crystal & space group & system & method & remark & result \\
\hline
Mg$_{2}$HgZnSe$_{4}$ (100) & I$\bar{4}$2m & 5.9 Å film & PBEsol & - & conduction band minimum below the vacuum level 4.78 eV \\
Sr2Ni4Mg3Zn3 & Cmmm & - & HSE06 & - & computed bandgap energy 0.00 eV \\
InSn$_{3}$ (100) & I4/mmm & 9.3 Å film & HISS & - & computed bandgap energy 0.00 eV \\
YSc$_{2}$InN & P4/mmm & neutral vacancy on the In sublattice (VIn), 30-atom cell, from the pure elements & optB88-vdW & doubtful: it includes the strain energy of another functional's geometry & E$_{f}$ 3.80 eV \\
Hf$_{2}$ZrTiPt$_{4}$S$_{16}$ & C2/m & - & r2SCAN+D3(BJ) & - & average electron effective mass 0.56 m₀ \\
Ge$_{3}$Si$_{3}$C$_{2}$ & Pmm2 & neutral vacancy on the Si sublattice (VSi) (site 1 of 3), 32-atom cell, from the pure elements & BLYP & doubtful: it includes the strain energy of another functional's geometry & E$_{f}$ -0.51 eV \\
Sc$_{3}$Pd$_{2}$Al$_{3}$Ga & P$\bar{6}$ & - & HSE06 & - & near-Fermi-level density of states (DOS, window half-width ≈ 0.4 eV) 0.461 states/eV per atom \\
Sr$_{2}$Ag$_{2}$In & C2/c & - & PBEsol & - & shortest nearest-neighbor distance 2.813 Å \\